DFT results

[PBEsol] RuCoNi in Pmm2, (010) surface, 5.3 Å film: net magnetization = 0.52 μB per atom
[r2SCAN] CoOs₃V₄ in Im3̄m, no. 229: net magnetization = 0.52 μB per atom
[HISS] Fe₂O₇PV, (010)-oriented film, thickness ≈ 8 Å, indexed as {11-20} in the underlying hexagonal cell: net magnetization = 0.73 μB per atom
[r2SCAN] CoNi₂Pt (100) in I4/mmm, no. 139, t_film = 3.6 Å: net magnetization = 1.05 μB per atom
[PBEsol] CoV, (110)-oriented film, thickness ~10 Å, Fe replacing the outermost Co atoms (remark: doubtful): net magnetization = 0.50 μB per atom
[HSE06] Au₂Ho in I4/mmm, no. 139: net magnetization = 1.36 μB per atom
[LDA] Fe₄Ge₂Zr in P4₂/mnm, no. 136: net magnetization = 0.63 μB per atom
[HSE06] CrTe₄Ti₂ (110) in C2/m, no. 12, t_film = 3.6 Å: net magnetization = 0.86 μB per atom
[mTASK] scheelite-type EuMoO₄: net magnetization = 1.17 μB per atom
[r2SCAN] CoPtW (010) in Imm2, no. 44, t_film = 9.2 Å: net magnetization = 0.40 μB per atom
[PBEsol] UMn4P2 in P42/mnm, (001) surface, 7.1 Å film: net magnetization = 0.72 μB per atom
[PBEsol] Co₃FePt (010) in P2₁/m, no. 11, t_film = 7.2 Å: net magnetization = 1.69 μB per atom